First-principles data

compound, space group, case, method, remark, result
Ga1 Pt1 Ti1 (11-20), "P63/mmc, no. 194", 8.7 Å slab, DFT (PBEsol), -, work function 4.88 eV
Cs1 Cu1 K4 O2 Se1, "P4/mmm, no. 123", "point defect Zn_Cu, 1/4 substitution", hybrid DFT (HSE06), -, calculated widest gap near the Fermi level 1.668 eV; largest spin moment on one atom 0.093 μB
Mg1 Ni2 P2, "I4/mmm, no. 139", "point defect Al_Ni, 1/10 substitution", MS-PBEl, doubtful: it includes the strain energy of another functional's geometry, substitution energy 1.27 eV
Ag4 Pd1 Sn1, "C2/m, no. 12", -, MACE-MPA-0 (machine-learned potential), -, bulk modulus 81 GPa
Ba1 Ni1 O2, -, "slab model of the (100) surface, around 14 angstroms thick, outermost oxygen swapped out for sulfur", vdW-DF-cx, -, net moment 0.00 μB/atom
Cd6 S5 Se1, "P31m, no. 157", "neutral point defect V_Cd (site 2 of 3), simulation box of 36 atoms", DFT (r2SCAN), "doubtful: the moment doesn't fit the electron count, so bands are partly filled on this k-mesh", net spin moment of the cell 1.482 μB; largest spin moment on one atom 0.389 μB
BaSiSe3, C2/m, "Al substituting for Si, 1 in 8", DFT (PBEsol), -, substitution energy 0.05 eV
Ba3 Ca1 Fe2 O9, "P-3m1, no. 164", "neutral point defect Ca_Ba (site 1 of 2), simulation box of 30 atoms", hybrid DFT (HSE06), -, calculated widest gap near the Fermi level 1.897 eV; calculated gap between filled and empty levels 1.897 eV; net spin moment of the cell 0.000 μB; largest spin moment on one atom 2.763 μB
Sr2PdNiAs4, Pm, "Ag substituting for Pd, 1 in 4", MS-PBEl, doubtful: it includes the strain energy of another functional's geometry, substitution energy 1.27 eV
Cu5 Ni5 Sc2, "Pmmm, no. 47", "neutral point defect Sc_i, simulation box of 24 atoms", r²SCAN+rVV10, -, density of states within about 0.4 eV of the Fermi level 0.650 states/eV per atom
Mg1 Pd4 Sn2 (0001), "R-3m, no. 166", 14.5 Å slab, HISS, -, density of states within about 0.2 eV of the Fermi level 0.395 states/eV per atom
NaCl-type indium monotelluride, -, "point defect Lu_In, 1/16 substitution", PBEsol+D3(BJ), -, density of states within about 0.4 eV of the Fermi level 0.447 states/eV per atom